| Compound | Symmetry | Case | Functional | Remark | Result | expt. |
|---|---|---|---|---|---|---|
| Pb2Ga | I4/mmm | - | MACE-MPA-0 (machine-learned potential) | - | GH 7.63 GPa; modulus of elasticity (Hill average) 21.56 GPa; elastic constant C11 52.17 GPa; elastic constant C12 31.71 GPa; elastic constant C13 38.69 GPa; elastic constant C33 46.27 GPa | - |
| rock-salt BaSe | Fm-3m | - | DFT (PBEsol) | - | GH 22.80 GPa; modulus of elasticity (Hill average) 57.55 GPa; elastic constant C11 93.41 GPa; elastic constant C12 13.75 GPa; elastic constant C44 15.41 GPa | - |
| GeSiO4 | Cmmm | - | rigid-ion Morse (force field) | - | GH 150.4 GPa; modulus of elasticity (Hill average) 385.7 GPa | - |
| ScBa2Cu3O7 | Pmmm | - | MACE-MPA-0 (machine-learned potential) | - | GH 45.68 GPa; modulus of elasticity (Hill average) 115.5 GPa; Hill-averaged Poisson ratio 0.264; longitudinal acoustic velocity (polycrystalline average) 4.891 km s⁻¹; polycrystalline shear wave velocity 2.771 km s⁻¹; Debye temperature ΘD from the average sound velocity 386.6 K | - |
| ZrTiNi2Si4 | Pm | - | PET-OMat-S (machine-learned potential) | - | GH 66.39 GPa; modulus of elasticity (Hill average) 173.5 GPa | - |
| zinc silicon nitride | R3m | - | MACE-MPA-0+D3(BJ) (machine-learned potential) | - | GH 89.32 GPa; modulus of elasticity (Hill average) 229.6 GPa; elastic constant C11 314.5 GPa; elastic constant C12 113.7 GPa; elastic constant C13 87.64 GPa; elastic constant C33 401.0 GPa | - |
| W3MoO8 | P-6m2 | - | rVV10 | - | GH 59.38 GPa; modulus of elasticity (Hill average) 151.0 GPa; elastic constant C11 491.0 GPa; elastic constant C12 167.6 GPa; elastic constant C13 14.49 GPa | - |
| Sn3Si | P-4m2 | - | DFT (PBEsol) | - | GH 26.84 GPa; modulus of elasticity (Hill average) 68.27 GPa; elastic constant C11 88.37 GPa; elastic constant C12 24.45 GPa; elastic constant C13 36.48 GPa; elastic constant C33 77.24 GPa | - |
| ScCu2InO4 | P-3m1 | - | DFT (PBE) | - | GH 39.81 GPa; modulus of elasticity (Hill average) 108.1 GPa; elastic constant C11 181.1 GPa; elastic constant C12 67.31 GPa; elastic constant C13 94.20 GPa | - |
| La2MnVO6 | R-3 | - | PET-OMat-S (machine-learned potential) | - | GH 19.76 GPa; modulus of elasticity (Hill average) 56.63 GPa; elastic constant C11 229.2 GPa; elastic constant C12 127.0 GPa; elastic constant C13 85.59 GPa; elastic constant C33 214.0 GPa | - |
| Rb2AuInI6 | P4/mmm | - | PET-OMat-S (machine-learned potential) | - | GH 7.55 GPa; modulus of elasticity (Hill average) 20.03 GPa; elastic constant C11 36.92 GPa; elastic constant C12 11.77 GPa; elastic constant C13 12.34 GPa; elastic constant C33 28.27 GPa | - |
| InAl2Bi3 | I-4m2 | - | DFT (PBE) | doubtful | GH 19.26 GPa; modulus of elasticity (Hill average) 49.12 GPa; elastic constant C11 65.38 GPa; elastic constant C12 17.00 GPa; elastic constant C13 27.01 GPa; elastic constant C33 54.75 GPa | - |
| Mg3CO | Cmme | - | MACE-MPA-0 (machine-learned potential) | - | GH 59.93 GPa; modulus of elasticity (Hill average) 143.1 GPa | - |
| 2H-silicon carbide | - | - | DFT (PBE) | - | GH 184.2 GPa; modulus of elasticity (Hill average) 429.1 GPa; relative energy vs. the R3m polymorph 3.39 meV atom⁻¹; Hill-averaged Poisson ratio 0.165; HV (empirical estimate) 27.81 GPa | SiC (phase not stated): shear modulus 181 GPa (sublimed, 3.157 g/cm3), Young's modulus 420 GPa (297 K, CVD), Knoop hardness 2500 kgf/mm² (CVD); SiC (α, P63mc): Poisson's ratio 0.14 |
| ScPb2TaO6 | Amm2 | - | SevenNet-0+D3(BJ) (machine-learned potential) | - | GH 46.69 GPa; modulus of elasticity (Hill average) 123.0 GPa | - |
| ZrMoCo6 | Pmm2 | - | SevenNet-l3i5 (machine-learned potential) | - | GH 41.91 GPa; modulus of elasticity (Hill average) 116.5 GPa | - |
| Si6GeSn5 | P3m1 | - | DFT (PBEsol) | doubtful | GH 32.34 GPa; modulus of elasticity (Hill average) 81.96 GPa; elastic constant C11 103.0 GPa; elastic constant C12 47.39 GPa; elastic constant C13 23.19 GPa; elastic constant C33 134.8 GPa | - |
| Ga6NP5 | C222 | - | SevenNet-0 (machine-learned potential) | - | GH 30.12 GPa; modulus of elasticity (Hill average) 79.24 GPa; Hill-averaged Poisson ratio 0.316; HV (empirical estimate) 4.547 GPa; longitudinal acoustic velocity (polycrystalline average) 5.151 km s⁻¹; polycrystalline shear wave velocity 2.674 km s⁻¹ | - |
| TaNb7P8 | Fmm2 | - | MACE-MPA-0 (machine-learned potential) | - | GH 114.3 GPa; modulus of elasticity (Hill average) 287.3 GPa; Hill-averaged Poisson ratio 0.257; longitudinal acoustic velocity (polycrystalline average) 6.955 km s⁻¹; polycrystalline shear wave velocity 3.976 km s⁻¹; Debye temperature ΘD from the average sound velocity 527.6 K | - |
| PbAs2O6 | P-31m | on the lattice of HgAs2O6 | MACE-MPA-0 (machine-learned potential) | - | GH 67.00 GPa; modulus of elasticity (Hill average) 177.4 GPa; elastic constant C11 315.6 GPa; elastic constant C12 142.7 GPa; elastic constant C13 118.1 GPa; elastic constant C33 188.3 GPa | - |
| MnFeCo6 | P4/mmm | - | MACE-MPA-0 (machine-learned potential) | - | GH 63.86 GPa; modulus of elasticity (Hill average) 166.9 GPa; elastic constant C11 183.5 GPa; elastic constant C12 124.5 GPa; elastic constant C13 127.0 GPa; elastic constant C33 174.4 GPa | - |
| TiTaNb2N4 | P3m1 | - | PET-MAD-S 1.6 (machine-learned potential) | - | GH 217.3 GPa; modulus of elasticity (Hill average) 507.9 GPa; elastic constant C11 527.1 GPa; elastic constant C12 114.8 GPa; elastic constant C13 84.25 GPa; elastic constant C33 690.9 GPa | - |
| In2GaAlS6 | Cm | - | MACE-MPA-0 (machine-learned potential) | - | GH 23.14 GPa; modulus of elasticity (Hill average) 60.72 GPa; Hill-averaged Poisson ratio 0.312; longitudinal acoustic velocity (polycrystalline average) 4.619 km s⁻¹; polycrystalline shear wave velocity 2.414 km s⁻¹; Debye temperature ΘD from the average sound velocity 288.3 K | - |
| TaSiC2 | R3m | - | PET-OMat-S (machine-learned potential) | - | GH 88.45 GPa; modulus of elasticity (Hill average) 230.2 GPa; elastic constant C11 353.5 GPa; elastic constant C12 111.8 GPa; elastic constant C13 101.2 GPa; elastic constant C33 400.9 GPa | - |